{"formula": "KBe2MoF8", "sg": "R-3", "xc": "r2SCAN+U", "hole mass (in the ab plane) [m_e]": 24}
{"formula": "ordered MgGa₀.₅Al₀.₅", "sg": "C2/m, #12", "xc": "r²SCAN", "unscreened plasma energy of free electrons [eV]": 8.37, "least unscreened plasma energy over polarisations [eV]": 7.85, "lowest plasmon [eV]": 13.32, "plasmonic quality −ε1/ε2 at 633 nm": 0.71, "sunlight absorbed by an opaque piece [%]": 19, "daylight through a 10 nm film [%]": 11}